DFT results

r²SCAN+SOC gives a neutral K vacancy (V_K) in RuKO3 (R-3, no. 148) (70-atom supercell, referenced to the pure elements) (remark: doubtful: it includes the strain energy of another functional's geometry) an E_form of 2.41 eV.

DFT-r2SCAN gives a Ni3Pt2(110) slab (I4/mmm, no. 139) (film 5.7 angstroms in thickness) a calculated energy gap of 0.00 eV.

SOGGA gives AuIrV3Nb3 (R3, no. 146) a DOS near EF (about ±0.4 eV) of 1.038 states/eV per atom and an energy relative to the composition-weighted average of V6IrAu and Nb6IrAu in their Pm-3 forms of 37.75 meV per atom.

DFT-PBEsol gives the (010) surface of InGa4Sb5 (Imm2) (10.9 Å film) a calculated smallest valence-to-conduction band gap at the same k-point of 0.562 eV.

DFT-r2SCAN gives Hf6MoAl (C2/m) a DOS near EF (about ±0.4 eV) of 0.850 states/eV per atom.

DFT-r2SCAN gives Mo substituting for Ta in TaIr2Cu (P4/mmm) (1 in 8) a substitutional energy of 2.20 eV.

r²SCAN+SOC gives a neutral Rb vacancy in Rb2NbBr4I2 (I4/mmm) (36-atom cell, from the pure elements) (remark: doubtful: it includes the strain energy of another functional's geometry) an E_form of 2.91 eV.

DFT-PBEsol predicts that the (110) surface of Pt5Pd (P4/mmm) (5.9 Å film) has a DOS near EF (about ±0.2 eV) of 1.847 states/eV per atom.

DFT-PBEsol gives Pb at the Y position (Pb_Y) in delafossite CuYO2 (R-3m, no. 166) (1 of 7 replaced) a net magnetic moment of the simulation cell (spin only) of 0.998 μ_B and a maximum site-projected spin moment of 0.110 μ_B.

PET-OMat-S (machine-learned potential) predicts that Ni at the Pt position (Ni_Pt) (12-fold site) in Bi2Pt7CaP2 (I4/mmm, no. 139) (1 of 14 replaced) has a substitutional energy of 0.96 eV.

r²SCAN+D3(BJ)-ATM predicts that a neutral Ir vacancy (V_Ir) (site 3 of 3) in CuIr3La4 (Pmm2, no. 25) (32-atom supercell, referenced to the pure elements) (remark: doubtful: it includes the strain energy of another functional's geometry) has an E_form of 1.53 eV.

DFT-PBEsol gives Ag at the Zn position (Ag_Zn) in Zn3Pt2La (P6/mmm, no. 191) (1 of 18 replaced) a DOS near EF (about ±0.4 eV) of 0.469 states/eV per atom.

DFT-PBEsol predicts that a neutral Fe-on-Ta antisite in TaFe (Pm-3m) (32-atom cell) has a DOS near EF (about ±0.4 eV) of 0.823 states/eV per atom, a spin polarization P close to the Fermi level of 47.60 %, a net magnetic moment of the simulation cell (spin only) of 17.13 μ_B and a maximum site-projected spin moment of 2.781 μ_B.

PBEsol+DMFT predicts that an InAuNi2Sb(11-20) slab (P3m1, no. 156) (film 4.2 angstroms in thickness) has a largest long-lived d-shell local moment in the paramagnetic state of 0.186 μ_B, a max. d-shell μ_inst of 0.992 μ_B and a quasi-particle mass in units of the bare band mass of 1.484.

DFT-r2SCAN predicts that NaGaCl4 (P212121) (remark: doubtful: it includes the strain energy of another functional's geometry) has an enthalpy of formation of -1.62 eV/atom.

DFT-r2SCAN predicts that Te at the P position (Te_P) in Ga3N2P (Imm2, no. 44) (1 of 5 replaced) has a substitutional energy of 2.57 eV.